Calculated properties

compound & space group & theory & remark & formation energy [eV per atom] \\
\hline
In4Ga2P3As3 & Cm & DFT (LDA) & doubtful: it includes the strain energy of another functional's geometry & -0.23 \\